{"compound": "Co2La2Mg (010)", "space_group": "C2/m, no. 12", "system": "11.4 Å slab", "method": "hybrid DFT (HSE06)", "work function [eV]": 3.17}